DFT results

- RbPtO6I (#149), neutral v_O center, 27-atom simulation cell: HSE06 mean outward shift of the defect site's first shell of neighbours -0.058 Å, largest shift of a host atom 0.152 Å
- Mg14ZrNi (#187), neutral v_Mg center (next to 10 Mg and 2 Zr), 32-atom simulation cell: r²SCAN mean outward shift of the defect site's first shell of neighbours -0.107 Å, largest shift of a host atom 0.829 Å
- Rb3NbSeTe3 (#160), neutral v_Rb center, 32-atom simulation cell: r²SCAN mean outward shift of the defect site's first shell of neighbours -0.012 Å, largest shift of a host atom 0.388 Å
- MgPbSnS3 (#156), neutral Pb_Sn center, 24-atom simulation cell: HSE06 mean outward shift of the defect site's first shell of neighbours 0.035 Å, largest shift of a host atom 0.035 Å
- Pd2CuAs (#225), neutral Pd_As center, 32-atom simulation cell: r²SCAN mean outward shift of the defect site's first shell of neighbours 0.118 Å, largest shift of a host atom 0.147 Å
- Ba4Au5Ge3 (#8), neutral Au_Ge center (next to 2 Au and 1 Ge), 36-atom simulation cell: r²SCAN mean outward shift of the defect site's first shell of neighbours 0.223 Å, largest shift of a host atom 0.268 Å
- Zr6RuTe2 (#157), neutral v_Zr center (13-fold site), 27-atom simulation cell: r²SCAN mean outward shift of the defect site's first shell of neighbours -0.026 Å, largest shift of a host atom 0.117 Å
- Sn2Pt2S7Te (#8), neutral v_S center (site 5 of 5), 24-atom simulation cell: HSE06 mean outward shift of the defect site's first shell of neighbours 0.057 Å, largest shift of a host atom 0.191 Å
- BaSrGa4O8 (#162), neutral v_Ga center, 42-atom simulation cell: r²SCAN mean outward shift of the defect site's first shell of neighbours 0.242 Å, largest shift of a host atom 0.292 Å
- ScCu2Si (Cmcm), neutral Cu vacancy, 32-atom cell: r²SCAN mean outward shift of the defect site's first shell of neighbours 0.009 Å, largest shift of a host atom 0.326 Å
- Zn2SSe (#26), neutral v_Zn center (site 1 of 4), 32-atom simulation cell: r²SCAN mean outward shift of the defect site's first shell of neighbours -0.093 Å, largest shift of a host atom 0.166 Å
- ZrSnTe4 (#74), neutral v_Sn center, 24-atom simulation cell: r²SCAN mean outward shift of the defect site's first shell of neighbours -0.034 Å, largest shift of a host atom 0.948 Å